formula & system & functional & remark & result \\
\hline
HNMe2 adsorbed on Si(111), with one OH on each top Si atom & intact molecule, surface coverage 0.87 nm^-2 & r2SCAN+rVV10 & an idealized termination & shortest hydrogen bond (O-H···N, from the surface's H to the acceptor) 1.50 Å \\
F-43m GaP host with tellurium incorporated at 1.56% of the phosphorus lattice positions (3.9×10²⁰ cm⁻³) & neutral dopants in a periodic supercell, undoped r2SCAN lattice parameters, without SOC & TASK on r2SCAN geometries & the same calculation in HSE06 missed its lab check & optical effective mass (undoped host with as many electrons in rigid bands) 0.356 m_e; unscreened plasma energy (undoped host with as many electrons in rigid bands) 1.22 eV \\